Computed values

r2SCAN ΔSCF on r2SCAN+rVV10 geometries gives a surface F atom (bonded to Si of the adsorbate; 0.1 Å below the adsorbate-free surface's top heavy atom) beside reacted trisilylamine (split into FH8NSi3 (with F from the slab, with no bond to the surface) and H (on Si)) on 2×1-reconstructed Si(100) slab with both atoms of every dimer singly F-terminated (θ = 0.85 nm⁻²) (remark: its lab check passed, but had no case like this; other products may be lower) a binding energy Eb of the fluorine 1s level with respect to the vacuum level of the surface without adsorbates (calibrated to one measured line) of 691.90 eV. r2SCAN ΔSCF on r2SCAN+rVV10 geometries gives an F atom (in F4Ta; bonded to Ta, and to Hf of the surface; F-Ta 2.00 Å, F-surface Hf 2.20 Å) of reacted TaF5 (split into F4Ta (on Hf and O) and F (on Hf)) on bare monoclinic HfO2(-111) (coverage 0.76 per nm²) (remark: its lab check passed, but had no case like this; other products may be lower) a binding energy Eb of the fluorine 1s level with respect to the vacuum level of the surface without adsorbates (calibrated to one measured line) of 690.73 eV.